Computed values

[hybrid DFT (HSE06)] α-quartz SiO2 (P3221), Ir on Si's site, charge -3, spin 1, about C1 symmetry (remark: the ground state is unsure): total net spin on iridium atoms = 1.49 electrons, total net spin on oxygen atoms = 0.50 electrons, total net spin on silicon atoms = 0.01 electrons
[DFT (r2SCAN)] Ga on As's site near the interface of pseudomorphic Al0.25Ga0.75As on GaAs(001), 4.9 Å from interface 1 on the Al0.25Ga0.75As side, at a site with 1 Al and 3 Ga nearest neighbours (remark: one site in one model; not converged with the cell's size; the same calculation in HSE06 missed its lab check): defect effective U parameter centered on charge state +1 = 0.13 eV
[transition-state theory on optB88-vdW//r²SCAN+rVV10] bare Ru(0001), reaction Si(nBu)(OH)3 → Si(nBu)(OH)2* + OH* (Si(nBu)(OH)3 = butyltrihydroxysilane), 1.01 nm² cell, gas at 10 Pa (remark: r2SCAN+rVV10 missed its lab check on sticking probabilities): log10 of the rate constant from the adsorbed state in s⁻¹ at 250 °C = 8.2
[PBEsol at r²SCAN's lattice] monoclinic HfO2 (P21/c), Si on Hf's site next to interstitial O, charge -2, at a 3-fold site of O, C1 symmetry, local vibrational mode: the highest of 3, mainly a stretch of O-Si (remark: its lab check passed, but had no case like this): harmonic frequency ω = 940 cm-1